* polar orthorhombic (Pca21) ZrO2 with Nb on 12.5% of the cation sites and N on 6.25% of the anion sites, unstressed, one Zr28Nb4O60N4 special quasi-random structure, single-domain, long axis labelled 1, positive 3 along the polarization relative to the fluorite parent phase: DFT (PBEsol) (remark: not checked against measurements) elastic stiffness C11 365 GPa, elastic stiffness C22 378 GPa, elastic stiffness C33 374 GPa, elastic stiffness C23 130 GPa, elastic stiffness C13 112 GPa, elastic stiffness C12 141 GPa
* wurtzite-structure AlN with 8.33% of its cation sites occupied by La, (0001) film, equibiaxial strain +2%, one SQS realization (Al44La4N48), single polarization domain: r2SCAN+rVV10 (remark: not checked against measurements) elastic stiffness C11 308 GPa, elastic stiffness C12 111 GPa, elastic stiffness C13 104 GPa, elastic stiffness C33 293 GPa, elastic stiffness C44 105 GPa
* Al-doped polar orthorhombic ZrO2 (Pca2₁) with Al on 6.25% of cation sites and charge-compensating vacancies on 1.56% of O sites, (001)-oriented film, ε = +2% (biaxial), one Zr30Al2O63 special quasirandom structure, monodomain, x1 along the long cell axis, x3 along P referenced to fluorite: DFT (PBEsol) (remark: not checked against measurements) elastic stiffness C11 223 GPa, elastic stiffness C22 334 GPa, elastic stiffness C33 342 GPa, elastic stiffness C23 115 GPa, elastic stiffness C13 78 GPa, elastic stiffness C12 68 GPa
* wurtzite-structure GaN with 25% of its cation sites occupied by Nd, zero stress, one Ga36Nd12N48 special quasirandom structure (SQS), single-domain: r2SCAN meta-GGA (remark: not checked against measurements) elastic stiffness C11 235 GPa, elastic stiffness C12 115 GPa, elastic stiffness C13 105 GPa, elastic stiffness C33 255 GPa, elastic stiffness C44 60 GPa
* wurtzite ZnO with Ca on 25% of the cation sites, stress-free, one quasi-random Zn36Ca12O48 cell, single domain: DFT-LDA (remark: not checked against measurements) elastic stiffness C11 182 GPa, elastic stiffness C12 121 GPa, elastic stiffness C13 109 GPa, elastic stiffness C33 143 GPa, elastic stiffness C44 35 GPa
* wurtzite AlN with Si on 4.17% of the cation sites and C on 4.17% of the anion sites, zero stress, one Al46Si2C2N46 special quasirandom structure (SQS), single-domain: r2SCAN+rVV10 (remark: not checked against measurements) elastic stiffness C11 410 GPa, elastic stiffness C12 139 GPa, elastic stiffness C13 106 GPa, elastic stiffness C33 384 GPa, elastic stiffness C44 123 GPa
* Ca-doped polar orthorhombic ZrO2 (Pca2₁) with Ca on 3.12% of cation sites and charge-compensating vacancies on 1.56% of O sites, (001)-oriented film, ε = +2% (biaxial), one Zr31CaO63 special quasirandom structure, monodomain, x1 along the long cell axis, x3 along P referenced to fluorite: r2SCAN meta-GGA (remark: not checked against measurements) elastic stiffness C11 211 GPa, elastic stiffness C22 342 GPa, elastic stiffness C33 340 GPa, elastic stiffness C23 105 GPa, elastic stiffness C13 61 GPa, elastic stiffness C12 59 GPa
* wurtzite GaN with In on 33.3% of the cation sites, (0001) film at -3% biaxial strain, one quasi-random Ga32In16N48 cell, single domain: DFT-LDA (remark: not checked against measurements) elastic stiffness C11 343 GPa, elastic stiffness C12 167 GPa, elastic stiffness C13 117 GPa, elastic stiffness C33 398 GPa, elastic stiffness C44 70 GPa